DFT results

- (100) Rb₅H₃Cl₂ surface (space group No. 12), t_film = 12.5 Å: HSE03 calculated smallest direct gap 3.052 eV
- TiTaIr₂Co₄ (space group No. 25): r2SCAN density of states within about 0.4 eV of the Fermi level 0.830 states/eV per atom
- IrSnSe (space group No. 14): PBEsol bulk modulus 135 GPa
- YCu2Ga2 (space group P4/nmm), (100) surface, 4.0 Å film: r2SCAN mean distance to the nearest neighbour 2.520 Å, distance between the film's outermost nuclei 2.417 Å, shortest distance between two atoms 2.433 Å
- cubic perovskite strontium metasilicate, Zr substitutional on Sr, 1 out of 8: AM05 (remark: doubtful: the moment doesn't fit the electron count, so bands are partly filled on this k-mesh) net spin moment of the cell 1.474 μB, largest spin moment on one atom 0.982 μB
- BaCa₂Mg₂Sn₂ (space group No. 166), Ag substitutional on Mg, 1 out of 8: r2SCAN substitution energy -0.32 eV
- Sr₂CrN₃ (space group No. 2): HSE06 calculated smallest direct gap 2.030 eV
- stannite CZGeSe (space group No. 121), Cr substitutional on Ge, 1 out of 4: GAM net spin moment of the cell 2 μB, largest spin moment on one atom 3.055 μB